At the ωB97M-V/SMD//B3LYP-D4 level, the second transition state in the aqueous cleavage of the B-O bond of B(OH)F-OSi(OH)3 (a cluster model of borosilicate glass) by water (helped by NH3) (3 further explicit waters, etchant at 1 mol/L, associative path; at this point: H transfer) shows a B-O Wiberg bond order (bond to the leaving group) of 0.81, an intrinsic atomic orbital charge on the central B of 0.96 e and an intrinsic atomic orbital charge on the leaving O of -0.92 e.